Calculated properties

At the r2SCAN+U level, Cr3F7 (P2/c) shows a magnetic moment of 0.00 μB/atom.

At the r2SCAN+rVV10 level, cubic BiRb$_{3}$ shows a calculated band gap of 0.60 eV.

According to PBE, CuLi$_{8}$O$_{10}$ (P4/mmm) has a density of 2.16 g/cm³, an energy above competing phases of 176 meV/atom, a cohesive energy of 3.62 eV/atom and a states at Fermi level of 0.21 per eV per atom.

According to r2SCAN+rVV10, Cr$_{2}$Li$_{4}$O$_{7}$Ru (P1) has a formation energy of -2.13 eV/atom.